Calculated properties

crystal & space group & case & theory & remark & result \\
\hline
adsorbed SiH3 layer on the Si-terminated (021) surface of C49-phase TiSi2 (lattice constants a < c < b) & - & slab cell with a surface area of 1.36 nm² & r²SCAN+rVV10//rev-vdW-DF2 & not checked against measurements; the surface itself rearranges; at best metastable in rev-vdW-DF2 & mean formation energy per adsorbate (11.1 per nm², against SiH4(g) and H2(g)) 0.26 eV \\
wurtzite gallium nitride & - & O on the N site adjacent to Mg on the Ga site, ground-state structure at each charge state q & DD-r²SCAN & not checked against measurements & relaxation volume (charge 0) 2.3 Å³; slope of the formation energy with tensile biaxial strain in the (001) plane (charge 0) -61 meV/%; slope of the formation energy with tensile strain under uniaxial stress along [100] (charge 0, minimum over orientations) -21 meV/%; slope of the formation energy with tensile strain under uniaxial stress along [100] (charge 0, maximum over orientations) -19 meV/% \\
SiOCH, modeled as methylated amorphous SiO2 with 2.8 Si-CH3 and 1.4 OH per nm² & - & RuO4 adsorbed on a full inhibitor layer of butylphosphonic acid (bound by BuPO3H2 + OH* → PC4H10O3* + H2O; 0.7 per nm²), in-plane cell area 1.45 nm² & transition-state theory on rev-vdW-DF2//r²SCAN+rVV10 & not checked against measurements; one patch of a glass that a learned potential made; the slab may have a lower form; with estimated vibrations & log10 of the rate constant of molecular desorption in s⁻¹ (150 °C) 12.9 \\
non-crystalline InGaZnO4 & - & O atom (bonded to 3 In and 1 Ga; to 2 In and 1 Ga without the defect; 2.62 Å from the defect) at an O vacancy holding two H (charge +2; as one H on metal and a hydroxyl; the missing O was bonded to 3 In and 1 Zn; nearest metals In at 2.0 Å, In at 2.3 Å, In at 2.4 Å, Zn at 2.4 Å and Zn at 3.0 Å) & r2SCAN & such values missed their lab check; a learned potential made the glass & quadrupole coupling C_Q of ¹⁷O 2.45 MHz; field-gradient asymmetry η 0.23 \\
the reaction Al(CH3CH(CH2)CH3)3Br* → Al(CH3CH(CH2)CH3)2Br* + CH3CH(CH2)CH3* on Al-terminated γ-TiAl(110) & - & - & r²SCAN+rVV10//rev-vdW-DF2 & the same calculation in rev-vdW-DF2 missed its lab check; no saddle was found on the path; the slab's lower magnetic state isn't used & energy of the proposed path's top above the adsorbed reactant 0.55 eV \\
gas-phase reaction B(vinyl)Cl2 → BCl2 + vinyl & - & - & CCSD(T)//PBE0-D3(BJ) & not checked against measurements & bond dissociation enthalpy at 298 K 482.8 kJ/mol \\
dissociative (e,2e) reaction of gas-phase ScCl2Br leading to neutral ScCl2 and the Br⁺ ion & - & - & PBE0-D3(BJ)//ωB97X-D3(BJ) & not checked against measurements & thermochemical threshold energy at 0 K 16.30 eV \\
a vacancy of O at the 180° domain wall on (010) in polar orthorhombic (Pca21) HfO2 & - & with the tetragonal pattern reversed and the polar layers in register, which is locally Pbca, charge +2, defect at (0.25, 0.75, 0.25) of the non-polar parent's cell, 3-fold O site, one defect per 53 Å² of wall, wall moving with oxygen crossing the cation plane & LDA on r²SCAN+rVV10 geometries & not checked against measurements & barrier for the same area of wall without the defect 0.840 eV \\
one antimony atom on an unsupported 1H-phase WSe2 monolayer with one selenium vacancy on the upper side & - & - & RPBE on r²SCAN+rVV10 geometries & not checked against measurements & barrier to pass through the sheet from where it lands (from above) 6.29 eV; barrier to pass through the sheet from where it lands (from below) 3.87 eV \\
dissociative attachment process e + CH3CHFCH3 → H⁻ + CH3CHFCH2 in the gas phase & - & parent molecule: 2-fluoropropane & PBE0-D3(BJ)//ωB97X-D3(BJ) & not checked against measurements & thermochemical threshold energy at 0 K 3.64 eV \\
third transition state in the aqueous cleavage of the Si-N bond of Si(CH3)(OH)2-NHSiH3 (a cluster model of SiCN) by HF with H3O⁺ & - & 3 further explicit waters, etchant at 1 mol/L, its parts already together, associative path; at this point: Si-N breaks and H transfer & ωB97M-V/SMD//B3LYP-D4 & - & Si-N Wiberg bond order (bond to the leaving group) 0.10; intrinsic atomic orbital charge on the central Si 1.87 e; intrinsic atomic orbital charge on the leaving N -1.00 e \\
amorphous oxide of Ga and Zn in the atomic ratio 1:2 & - & Zn atom (with a share of the trapped electrons; neighbours O at 2.07, 2.07 and 2.15 Å; nearest metal Ga at 2.39 Å; 3.21 Å from the defect) at an O vacancy holding one H (charge -1; as H on metal; the missing O was bonded to 2 Ga and 2 Zn; nearest metals Ga at 1.8 Å, Zn at 2.6 Å, Zn at 2.8 Å, Zn at 3.3 Å and Zn at 3.4 Å) & r2SCAN & not checked against measurements; a learned potential made the glass; metals trap two of the electrons, and in HSE06 such forms are almost never as stable as charge +1; includes a lasting rearrangement of the glass; without the cell's charged background, about 0.2 eV higher per unit of positive charge; with the core hole its sign may differ & initial-state Zn 1s binding-energy shift (relative to its element's mean in the defect-free film) 0.31 eV; initial-state Zn 1s binding-energy shift (relative to the same atom without the defect) 0.23 eV \\
gaseous Si(O)H2 & - & name: dihydridooxosilicon & CCSD(T)//ωB97X-D3(BJ) & - & vertical ionization energy 10.95 eV \\
gas-phase reaction SnCl3(OSiMe3) → SnCl3 + OSiMe3 & - & - & a collision-limit estimate on ωB97M-V//PBE0-D3(BJ) & not checked against measurements & log10 of an upper bound on the high-pressure rate constant in s⁻¹ (200 °C) -22.2; log10 of an upper bound on the high-pressure rate constant in s⁻¹ (300 °C) -14.9; log10 of an upper bound on the high-pressure rate constant in s⁻¹ (400 °C) -9.7 \\
monoclinic ZrO2 & P21/c & Ti on Zr's site, charge +2, spin 1, about C1 symmetry, nucleus: O with 3 Zr at 2.02 to 2.24 Å, 2.73 Å from the atom with the most spin & r²SCAN on HSE06 geometries & a lower, rearranged state exists; in a test radical the isotropic part was over 25% off the all-electron value & isotropic ¹⁷O hyperfine coupling a -8.27 MHz; axial ¹⁷O hyperfine coupling b (A∥ = a + 2b) 3.79 MHz \\
reaction Cu(hfac)(vtms)* → Cu(vtms)* + hfac* on Cu(111) & - & hfac: hexafluoroacetylacetonate, vtms: vinyltrimethylsilane, SiC5H12 & RPBE//rev-vdW-DF2 & this method puts whole depositions too far uphill & reaction energy (each species adsorbed separately) 0.07 eV \\
molecular O2 trapped interstitially in an amorphous In/Ga/Zn oxide, In:Ga:Zn = 10:1:1 & - & E_F at CBM, vs. O2(g), site bordering a void, molecular O2 with S = 1 for q = 0, one O without metal bonds, the other with O–In bond length 2.43 Å & HSE06 & a learned potential made the glass; not checked against measurements, and a related check on crystals missed; without dispersion; one site in one model & formation energy (charge 0) 1.66 eV; formation energy (charge -1) 1.15 eV; formation energy (charge -2) 0.95 eV \\
vapor-phase conversion of HfCl4 and SiH2I2 into HfCl3I and SiH2ClI by exchange of ligands & - & - & PBE0-D3(BJ)//ωB97X-D3(BJ) & not checked against measurements & activation enthalpy at 298 K (from separated reactants, singlet path) 70.2 kJ/mol \\
Ti on the Si site at the (110) twin boundary in MnP-type NiSi & - & 1.47 solutes per nm² of boundary & RPBE & not checked against measurements & segregation energy from the same sort of site in bulk NiSi (negative if bound) (most stable site) -0.91 eV \\
electron-induced fragmentation of gas-phase MnBr into Br⁺, a neutral manganese atom and 2 outgoing electrons & - & - & ωB97M-V//ωB97X-D3(BJ) & not checked against measurements; includes a large, rough spin-orbit shift & thermochemical threshold energy at 0 K 14.38 eV \\
first intermediate in the aqueous cleavage of the Sn-O bond of Sn(OH)3-OSn(OH)3 (a cluster model of SnO2) by F⁻ & - & 6 further explicit waters, etchant at 1 mol/L, a path on which the metal first binds the new group; at this point: with the bond whole and a new group other than water on the metal & B3LYP-D4/C-PCM & - & Sn-O distance (bond to the leaving group) 2.124 Å; Sn-F distance (new bond) 2.050 Å; angle between the new bond and the bond to the leaving group 85 degrees \\
OH⁻-mediated Si–Ge bond scission in the SiGe model cluster SiF3-GeH3 in water & - & microsolvated by 3 extra waters, 1 mol/L etchant, associative route & DLPNO-CCSD(T)/CBS//B3LYP-D4 plus ωB97M-V/SMD solvation & this method missed its lab check; in ωB97M-V/SMD it lies below a neighboring minimum, so is no barrier from that side & Gibbs energy of the second transition state relative to the separated reactants (2 H transfers, 25 °C) 25.8 kJ/mol; Gibbs energy of the fifth transition state relative to the separated reactants (H transfer, 25 °C) -40.2 kJ/mol \\
alpha-AlF3 & R-3c & S on F's site & r²SCAN with HSE06 band edges & an unsure finite-size correction; the carriers may be the host's own; a charge may not be stable; the host's gap may be too narrow; this method missed its lab check & transition level above valence band (+5/+4) 0.78 eV; transition level below conduction band (+5/+4) 9.73 eV \\
(001)-oriented polar orthorhombic Hf0.5Zr0.5O2 film (space group Pca2_1) between two short-circuited CoAl(110) electrodes & - & 8 cation planes thick, ordered alloy, CsCl-type CoAl strained to fit the film, abrupt single-domain model, polarization counted from cubic fluorite, at the interface that the polarization points away from & r²SCAN+rVV10 & not checked against measurements; the electrode is strained by up to 6.9% & areal density of contacts from the film's O to the electrode's Al 10.1 per nm²; shortest length of contacts from the film's O to the electrode's Al 1.85 Å; mean length of contacts from the film's O to the electrode's Al 1.92 Å; areal density of contacts from the film's O to the electrode's Co 7.6 per nm²; shortest length of contacts from the film's O to the electrode's Co 1.93 Å; mean length of contacts from the film's O to the electrode's Co 1.98 Å \\